According to r²SCAN+U+rVV10, harmonic, tungstic oxide (Pnma) has a softest zone-centre optic mode frequency (r²SCAN+U, negative when imaginary) of 40 cm⁻¹, a r2SCAN+U maximum zone-center phonon frequency without the nonanalytic correction of 1073 cm⁻¹, a wavenumber of the softest cell-doubling mode from r²SCAN+U (negative when imaginary) of 26 cm⁻¹, a r2SCAN+U most negative phonon frequency (0 if no imaginary modes) of 0 cm⁻¹, a phonon ω_max (r2SCAN+U) of 1075 cm⁻¹ and an average vibrational frequency from r2SCAN with a Hubbard U correction of 405 cm⁻¹.
According to r²SCAN+U, harmonic, Bi2NiO6 (P4_2/mnm) has a softest zone-centre optic mode frequency (r²SCAN+U, negative when imaginary) of 64 cm⁻¹, a r2SCAN+U maximum zone-center phonon frequency without the nonanalytic correction of 665 cm⁻¹, a wavenumber of the softest cell-doubling mode from r²SCAN+U (negative when imaginary) of 45 cm⁻¹, a r2SCAN+U most negative phonon frequency (0 if no imaginary modes) of 0 cm⁻¹, a phonon ω_max (r2SCAN+U) of 670 cm⁻¹ and an average vibrational frequency from r2SCAN with a Hubbard U correction of 329 cm⁻¹.
At the harmonic phonons (r²SCAN+U, with PBEsol+U's Born charges) level, Al3MoO6 (R32) shows a softest zone-centre optic mode frequency (r²SCAN+U, negative when imaginary) of 87 cm⁻¹, a r2SCAN+U maximum zone-center phonon frequency without the nonanalytic correction of 844 cm⁻¹, a wavenumber of the softest cell-doubling mode from r²SCAN+U (negative when imaginary) of 47 cm⁻¹, a r2SCAN+U most negative phonon frequency (0 if no imaginary modes) of 0 cm⁻¹, a phonon ω_max (r2SCAN+U) of 848 cm⁻¹ and an average vibrational frequency from r2SCAN with a Hubbard U correction of 464 cm⁻¹.